Simulation summary

La3Tl (Pm-3m), (111) surface; DFT (r2SCAN); work function 3.06 eV
hcp Tc (101̄1) (P6₃/mmc); DFT (r2SCAN); work function 4.71 eV; vs expt.: Tc (P63/mmc): work function 4.88 eV (polycrystal)
tetragonal CeC2 (I4/mmm), (110) surface; DFT-PBE; work function 2.62 eV; vs expt.: CeC2 (I4/mmm): work function 2.49 eV
LaMgAl (210) (Pnma); DFT (r2SCAN); work function 3.51 eV
Mn₃AuN (210) (Pm3̄m); DFT (r2SCAN); work function 3.86 eV
YMgPt₂ (111) (Fm3̄m); DFT (r2SCAN); work function 3.70 eV
Cu₂Al₃ (011̄2) (P3̄m1); DFT (r2SCAN); work function 4.59 eV
Mn₃SbN (210) (P4̄m2); DFT (r2SCAN); work function 4.12 eV
Nb4Al (I4/mmm), (110) surface; DFT (r2SCAN); work function 4.64 eV
CsCl-type TiZn (110); DFT (r2SCAN); work function 4.40 eV
NbNiB (010) (Cmcm), nonmagnetic calculation; DFT (r2SCAN); work function 4.96 eV
HfNbC2 (R-3m), (10-14) surface; DFT (r2SCAN); work function 3.57 eV
rock-salt LaSb (Fm-3m), (100) surface; DFT (r2SCAN); work function 3.87 eV
Co₂Al₃ (011̄1) (P3̄m1); DFT (r2SCAN); work function 4.38 eV
NbZn (110) (P4/mmm); DFT (r2SCAN); work function 4.11 eV
Y₂RhPd (110) (Fm3̄m); DFT (r2SCAN); work function 3.34 eV